First-principles data

Crystal & Case & Functional & Remark & Result \\
\hline
bare Si(100) p(2x2) slab with tilted dimers & one impact of a neutral 25 eV Cl atom, incident along the normal, aimed at a point 0.1 Å from the highest Si atom, on a line that passes 0.10 Å from Si at the top and 1.82 Å from Si 1.4 Å below the top, slab at 0 K, at the moment of the greatest force on the projectile & r2SCAN molecular dynamics & the slab is thin for this impact; one trajectory, not a mean & projectile depth d below the host's uppermost atom (d < 0 above it) -1.26 Å \\
bare amorphous Al2O3 & one impact of a neutral 35 eV Ar atom, incident along the normal, aimed at a point 0.1 Å from the highest atom, which is O, on a line that passes 0.10 Å from O at the top and 1.49 Å from Al 0.5 Å below the top, slab at 0 K, depths below the host's highest atom, negative above it & r2SCAN molecular dynamics & one trajectory, not a mean; a learned potential made the glass & projectile depth in the 1 fs snapshot -3.32 Å; projectile depth in the 6 fs snapshot -2.67 Å; projectile depth in the 11 fs snapshot -2.03 Å; projectile depth in the 17.2 fs snapshot -1.31 Å; projectile depth in the 19.5 fs snapshot -1.10 Å; projectile depth in the 25.8 fs snapshot -0.68 Å \\